Computed values

Task: estimate the DFT-HSE06 result for BaSn2P2 (R-3m).
Answer: calculated band gap of the monolayer 1.28 eV

Q: What does r2SCAN with HSE06 band edges give for V on Zn's site in ZnV2O6 (Pbcn) (remark: further charges may be stable)?
A: The emission FWHM at 300 K for hole capture in charge state +2 is 0.59 eV.

Q: What does r2SCAN+rVV10 give for GaAlTeS (P3m1)?
A: The energy per unit area required to peel a layer from the bulk is 14.2 meV/Å^2, the per-atom exfoliation energy is 45 meV per atom and the exfoliation energy relative to a lower-energy bulk stacking is 15.3 meV/Å^2.

Task: estimate the DFT-HSE06 result for migration of the Al interstitial in BAs (zinc-blende, +3 charge state) (remark: this method missed its lab check).
Answer: three-dimensional diffusion barrier 2.16 eV

Q: What does DFT-HSE06 give for a Si monovacancy adjacent to the F interstitial in zinc-blende Si0.5Ge0.5 (chemically ordered alloy) (remark: v_Si–F_i(+1) can rearrange into a lower defect)?
A: The defect magnetic moment μ in the q = +1 state is 0 μ_B.

Task: estimate the r2SCAN+rVV10 result for a small electron polaron in Sr2Si2Se5 (P21/c).
Answer: stabilisation energy of the self-trapped state 0.22 eV, Ec − Et 0.85 eV and energy cost of the lattice distortion 0.63 eV

Q: What does DFT-r2SCAN give for C incorporated on the Al sublattice adjacent to Hf incorporated on the Al sublattice in corundum (Al2O3) (remark: C_Al–Hf_Al(0) has rearranged away from the named sites; C_Al–Hf_Al(-2) has rearranged away from the named sites)?
A: The (0/2−) level relative to the valence band maximum is 5.04 eV.

Task: estimate the r2SCAN+rVV10 with HSE06 band edges result for interstitial Te in GeSb2Te4 (R3m) (in the growth that favours it most) (remark: further charges may be stable).
Answer: defect formation enthalpy with the Fermi energy at midgap 1.28 eV

Q: What does DFT-r2SCAN give for the (111) surface of NiCu3 (Pm-3m) (ending in NiCu3 over NiCu3)?
A: The γ_surf is 1.73 J m⁻².

Task: estimate the DFT-HSE06 result for the (100) surface of beta-PtI2 (outermost layer I, subsurface Pt, I and I, from the bulk band edges).
Answer: E_vac − E_VBM 6.10 eV

Task: estimate the r2SCAN with HSE06 band edges result for a Sn monovacancy in beta-SnB4O7 (remark: further charges may be stable).
Answer: no-phonon line energy for electron trapping by the defect in charge state -1 3.57 eV, lattice relaxation energy for electron capture by the -1 charge state 1.09 eV, mean phonon energy of the q → q − 1 electron-capture transition with q = -1 89 meV, classical electron capture barrier ΔEb (initial charge -1) 1.40 eV, luminescence peak if a centre of charge -1 captures an electron radiatively 2.47 eV and emission bandwidth at 300 K for electron capture by a center of charge -1 0.76 eV

Q: What does DFT-r2SCAN give for the (10-10) surface of SrCu2GeS4 (P3221) (outermost layer S, subsurface Ge and, on the other side, outermost layer S, subsurface Cu)?
A: The average surface energy is 0.60 J m⁻², the bulk CBM minus lowest unoccupied surface-state energy is 0.17 eV and the azimuthally averaged mean surface stress (tensile > 0) is 0.2 N/m.